Simulation summary

La2Mg15In2 (R-3m, #166) | r2SCAN meta-GGA | real part of the dielectric function at 633 nm -21 | imaginary part of the dielectric constant at a wavelength of 633 nm 24
Mg2Pd3Al (P-3m1) | r2SCAN meta-GGA | formation energy per atom -0.8 eV per atom
ZrSnSe4 (Pmn21, #31) | r²SCAN+rVV10 | average volume of zirconium atoms by Bader partitioning 13.4 Å3 | average volume of tin atoms by Bader partitioning 16.7 Å3 | average volume of selenium atoms by Bader partitioning 32.0 Å3
BaAlRuO6 (P312) | r2SCAN meta-GGA | slope of E_g versus pressure 11.4 meV/GPa | calculated volume deformation potential of the band gap a_V -0.94 eV | calculated slope of the minimum direct gap vs. ln(V/V_0) -1.01 eV | volume dependence of the magnetic moment, ∂ln m/∂ln V 0.09 | bulk modulus under hydrostatic loading 82.4 GPa
HfPdPtAl (F-43m) | r2SCAN meta-GGA | Hf 5d projected DOS at the Fermi level (states/eV per Hf atom) 0.73 | Pd 4d projected DOS at the Fermi level (states/eV per Pd atom) 0.33 | Pt 5d projected DOS at the Fermi level (states/eV per Pt atom) 0.31 | Al 3p projected DOS at the Fermi level (states/eV per Al atom) 0.38
Ba8As5Se (I-4, #82) | r²SCAN+rVV10 | density of states at the Fermi energy 0.81 per eV per atom
MnAlSi (Pnma) | r2SCAN meta-GGA | formation energy per atom -0.3 eV per atom
C8H13Br2NO4 (P21, #4) | HSE06 hybrid DFT | calculated band gap 4.6 eV